Calculated properties

MACE-MPA-0 (machine-learned potential) run on hafnium tantalum vanadium carbide (Hf2Ta3V2C7) [R3m], +2.4% biaxial strain in the (0001) plane, other dimensions held finished: strain-induced change in total energy = 27.63 meV atom⁻¹, direction-averaged in-plane stress σ_ip (positive for tension) = 15.99 GPa
MACE-MPA-0 (machine-learned potential) run on cubic SrF2, +1% biaxial strain in the (001) plane finished: strain-induced change in total energy = 1.384 meV atom⁻¹, direction-averaged in-plane stress σ_ip (positive for tension) = 1.289 GPa